First-principles data

## D022 Pd3Nb, substitutional Re impurity at the Nb site, substitution level 1/9
SOGGA11 results
energy of substitution: 2.21 eV

## stannite SnHgCu2Te4, substitutional vanadium impurity at the Cu site, substitution level 1/8
r2SCAN meta-GGA results
remark: doubtful
energy of substitution: 0.44 eV

## Ga5Al3N4P4 in R3m, C substituting for N (site 2 of 4), 1 in 12
r2SCAN meta-GGA results
energy of substitution: 2.30 eV

## HfTeH2 in No. 160, substitutional Sb impurity at the Te site, substitution level 1/16
GGA-PBEsol results
remark: doubtful
energy of substitution: 1.00 eV

## Ni3Ti-type Pt3Ti, substitutional Sn impurity at the Ti site (site 2 of 2), substitution level 1/8
r2SCAN+SOC results
remark: doubtful: it includes the strain energy of another functional's geometry
energy of substitution: 2.32 eV

## L12 Fe3Pt in Pm-3m, Ni substituting for Pt, 1 in 8
BEEF-vdW results
remark: doubtful: it includes the strain energy of another functional's geometry
energy of substitution: 0.54 eV

## VNbTa2N4 in No. 187, substitutional B impurity at the N site (next to 3 Ta and 3 V), substitution level 1/16
GGA-PBEsol results
energy of substitution: 3.00 eV

## In4Au5Ni in No. 2, substitutional Ag impurity at the In site (next to 4 Au and 2 Ni), substitution level 1/12
HSE06 hybrid DFT results
remark: doubtful
energy of substitution: 0.93 eV

## Al5W in No. 182, substitutional Hf impurity at the W site, substitution level 1/6
r2SCAN meta-GGA results
energy of substitution: 0.11 eV

## PdNi2Ge2 in P1, Au substituting for Pd (12-fold site), 1 in 6
MS-PBEl results
remark: doubtful: it includes the strain energy of another functional's geometry
energy of substitution: 1.02 eV

## Cd4Mg3S6Se in No. 8, substitutional Au impurity at the Cd site (site 1 of 4), substitution level 1/8
HSE06 hybrid DFT results
energy of substitution: 2.55 eV

## AgGaTe2 in I-42d, Se substituting for Ga, 1 in 8
r2SCAN meta-GGA results
remark: doubtful: it includes the strain energy of another functional's geometry
energy of substitution: 2.58 eV

## In11Sr3 in No. 12, substitutional Pb impurity at the In site (10-fold site), substitution level 1/22
GGA-PBEsol results
energy of substitution: 0.15 eV

## rock-salt titanium nitride in No. 225, substitutional Pt impurity at the Ti site, substitution level 1/27
GGA-PBEsol results
energy of substitution: 7.98 eV

## PtTa8 in No. 69, substitutional Ti impurity at the Ta site (next to 8 Ta), substitution level 1/32
HSE06 hybrid DFT results
remark: doubtful: it includes the strain energy of another functional's geometry
energy of substitution: 0.26 eV

## LiZrPdIn in F-43m, Pb substituting for In, 1 in 8
HSE06 hybrid DFT results
remark: doubtful: it includes the strain energy of another functional's geometry
energy of substitution: 0.81 eV